Simulation summary

We ran r2SCAN shifted to the HSE06 gap on La3AlO6 [Cmc2_1] and found that its static refractive index n(0) is 1.91, its ε∞ is 3.65, its RI at 589 nm is 1.94, its long-wavelength birefringence is 0.014, its Δn(589 nm) is 0.015 and its reciprocal dispersive power is 44.

Experiment gives Ce3B2N4 (Immm) a density of 6.86 g/cm³ (orthorhombic, single crystal, calculated from X-ray cell). We ran r²SCAN on Ce3B2N4 [Immm] and found that its density is 7.10 g/cm3.

When Mg2PtIn [P4/mmm] is calculated with r²SCAN, the unscreened Drude ħω_p is 7.23 eV, the lowest of the three principal unscreened plasma energies is 7.03 eV, the lowest-energy plasmon is 11.85 eV, the −ε′/ε″ (633 nm) is 1.5, the total solar absorptance of an opaque surface is 21 % and the luminous transmittance T_lum for a 10 nm thin film is 26 %.

We ran r²SCAN on CaY2Ir2 [P4/mbm] and found that its plasma frequency is 3.06 eV, its vF,rms is 4.00 ×10⁵ m/s, its electrical resistivity times electron MFP is 23.6 ×10⁻¹⁶ Ω m², its lowest free-carrier plasma energy is 2.45 eV, its Drude plasma energy (maximum over directions) is 4.01 eV and its product of resistivity and electron mean free path along the most favourable axis is 15.0 ×10⁻¹⁶ Ω m².

When NiSi64 [P-43m] is calculated with r²SCAN, the mean atoms-in-molecules (AIM) basin volume for Ni is 12.7 Å³ and the mean atoms-in-molecules (AIM) basin volume for Si is 20.0 Å³.

We ran r2SCAN+rVV10 on LaSnOSe2 [P4/nmm] and found that its number of electrons in occupied 5d states per La atom is 1.3, its EF-referenced center of mass of the occupied La 5d partial DOS is -2.88 eV, its number of electrons in occupied 4f states per La atom is 0.2, its EF-referenced center of mass of the occupied La 4f partial DOS is -2.01 eV, its number of electrons in occupied 5s states per Sn atom is 1.6 and its EF-referenced center of mass of the occupied Sn 5s partial DOS is -6.67 eV.

We ran r2SCAN shifted to the HSE06 gap on La4FeOS6 [P63mc] and found that its calculated absorption onset energy minus bandgap is 0.08 eV, its threshold energy for direct absorption of 10 per micrometer is 2.75 eV, its coefficient of direct absorption for 589 nm light is 0.00 per μm and its theoretical maximum power conversion efficiency of a 0.5 μm thick solar cell from direct absorption is 5.9 %.

We ran r2SCAN + spin-orbit coupling on ThI2Cl2 [C2/m] and found that its magnitude of the valence-band spin splitting is 0.00 meV, its valence-band spin-splitting coefficient α is 0.00 eV Å, its spin splitting of the conduction band is 0.00 meV and its conduction-band spin-splitting constant α is 0.00 eV Å.